First-principles data

Crystal, Case, Functional, Remark, Shortest pseudocubic lattice parameter [angstrom], Intermediate axis length of the pseudocubic unit cell [angstrom], Longest cell edge in the pseudocubic setting [angstrom]
"P42/nmc ZrO2 containing 12.5 cation% Y, 6.25 cation% Ce and compensating vacancies on 3.12% of O sites", "stress-free, Zr26Y4Ce2O62 SQS supercell, one configuration", DFT (LDA), not checked against measurements, 5.085, 5.100, 5.106
"antipolar orthorhombic (Pbca) Hf0.5Zr0.5O2 with Y on 6.25% of the cation sites, Ce on 3.12% of the cation sites and compensating vacancies on 1.56% of the O sites", "stress-free, one quasi-random Zr15Hf14Y2CeO63 cell", DFT (PBEsol), -, 5.041, 5.098, 5.247
Ce-alloyed polar Pca2₁ Hf0.5Zr0.5O2 with Ce on 6.25% of cation sites, "polar-phase (001) in-plane lattice, ε∥ = -3%, this phase in its lowest-energy epitaxial orientation, single quasirandom Hf15Zr15Ce2O64 supercell", DFT (LDA), not checked against measurements, 4.874, 5.058, 5.278
"Hf0.5Zr0.5O2 in the tetragonal P42/nmc structure with La replacing 12.5% of the cations, charge-balanced by vacancies on 3.12% of the O sites", "polar-phase (001) in-plane lattice, ε∥ = 0%, this phase in its lowest-energy epitaxial orientation, single quasirandom Hf14Zr14La4O62 supercell", DFT (PBEsol), "not checked against measurements; the tetragonal cell is distorted, and is tetragonal only on average", 5.106, 5.140, 5.279
non-polar orthorhombic (Pbcn) HfO2 with Al on 6.25% of the cation sites and F on 3.12% of the anion sites, "stress-free, one quasi-random Hf30Al2O62F2 cell", DFT (r2SCAN), not checked against measurements, 4.882, 5.192, 5.709
polar orthorhombic (Pca21) Hf0.5Zr0.5O2 with Al on 6.25% of the cation sites and compensating vacancies on 1.56% of the O sites, "clamped to the polar phase's (001) plane at +3% biaxial strain, in its own lowest orientation, one quasi-random Hf15Zr15Al2O63 cell", DFT (r2SCAN), not checked against measurements, 4.959, 5.181, 5.418
"ZrO2 in the tetragonal P42/nmc structure with Ba replacing 6.25% of the cations, charge-balanced by vacancies on 3.12% of the O sites", "polar-phase (111) in-plane lattice, ε∥ = +2%, this phase in its lowest-energy epitaxial orientation, single quasirandom Zr30Ba2O62 supercell", r2SCAN+rVV10, "not checked against measurements; the tetragonal cell is distorted, and is tetragonal only on average", 5.161, 5.177, 5.250
Ti-alloyed polar Pca2₁ Hf0.5Zr0.5O2 with Ti on 6.25% of cation sites, "polar-phase (001) in-plane lattice, ε∥ = 0%, this phase in its lowest-energy epitaxial orientation, single quasirandom Hf15Zr15Ti2O64 supercell", DFT (PBEsol), not checked against measurements, 5.014, 5.042, 5.234
Si-alloyed polar Pca2₁ HfO2 with Si on 6.25% of cation sites, "polar-phase (111) in-plane lattice, ε∥ = 0%, this phase in its lowest-energy epitaxial orientation, single quasirandom Hf30Si2O64 supercell", DFT (LDA), not checked against measurements, 4.937, 4.961, 5.220
antipolar Pbca phase of HfO2 with Sr substituted on 3.12% of the cation sites and 1.56% of the O sites vacant for charge compensation, "stress-free, Hf31SrO63 SQS supercell, one configuration", DFT (LDA), not checked against measurements, 4.954, 5.027, 5.189
monoclinic P21/c HfO2 with 6.25% cation-site Gd doping and 1.56% of O sites vacant for charge compensation, "polar-phase (111) in-plane lattice, ε∥ = -2%, this phase in its lowest-energy epitaxial orientation, single quasirandom Hf30Gd2O63 supercell", r2SCAN+rVV10, not checked against measurements; the monoclinic phase is strongly distorted, 5.068, 5.138, 5.313
tetragonal (P42/nmc) ZrO2 with Ga on 6.25% of the cation sites and Nb on 6.25% of the cation sites, "stress-free, one quasi-random Zr28Ga2Nb2O64 cell", DFT (r2SCAN), not checked against measurements, 5.074, 5.077, 5.264
antipolar Pbca phase of HfO2, "in-plane cell vectors of the polar phase's (101) plane scaled by +2% biaxial strain, own orientation of lowest energy", DFT (LDA), not checked against measurements, 4.980, 5.077, 5.206
"HfO2 in the antipolar Pbca structure, dual-substituted on the cation sublattice with 12.5% Sc and 12.5% Nb", "stress-free, Hf24Sc4Nb4O64 SQS supercell, one configuration", DFT (PBEsol), not checked against measurements, 4.964, 5.028, 5.196
"scandium and niobium co-doped o-HfO2 (Pbcn), dopant contents 3.12% Sc and 3.12% Nb of cation sites", "stress-free, Hf30ScNbO64 SQS supercell, one configuration", DFT (r2SCAN), not checked against measurements, 4.899, 5.216, 5.736
antipolar Pbca phase of Hf0.5Zr0.5O2 with Sc substituted on 6.25% of the cation sites and 1.56% of the O sites vacant for charge compensation, "polar-phase (001) in-plane lattice, ε∥ = -3%, this phase in its lowest-energy epitaxial orientation, single quasirandom Hf15Zr15Sc2O63 supercell", DFT (LDA), not checked against measurements, 4.846, 5.031, 5.236